First-principles data

Pd2In2Ga [Cm] by GGA-PBEsol => density of states within about 0.4 eV of the Fermi level 0.289 states/eV per atom, energy of mixing from Pd2In3 and Pd2Ga3 in the P-3m1 structure 43.13 meV/atom
Ni2In2Bi [P3m1], neutral Ni interstitial, 30-atom cell by HSE => density of states within about 0.4 eV of the Fermi level 0.350 states/eV per atom
alpha-TiAu, cadmium-on-gold substitution, 1 in 16 by HSE => density of states within about 0.4 eV of the Fermi level 0.365 states/eV per atom
Ti3MoC4 [R-3m], neutral Mo vacancy, 32-atom cell by r²SCAN => density of states within about 0.4 eV of the Fermi level 0.246 states/eV per atom
Ti4ZnN2 [Cmcm], neutral O interstitial, 42-atom cell by r²SCAN+D3(BJ) => density of states within about 0.4 eV of the Fermi level 0.431 states/eV per atom
SrPd3CuB [P6/mmm], indium-on-palladium substitution, 1 in 18 by r²SCAN+rVV10 => density of states within about 0.4 eV of the Fermi level 0.334 states/eV per atom
TaCuAl2 [P4/mmm], neutral missing aluminum atom, 32-atom cell by DFT-LDA => density of states within about 0.4 eV of the Fermi level 0.337 states/eV per atom
RuZn6 [Fm-3m] by optB88-vdW => density of states within about 0.4 eV of the Fermi level 0.348 states/eV per atom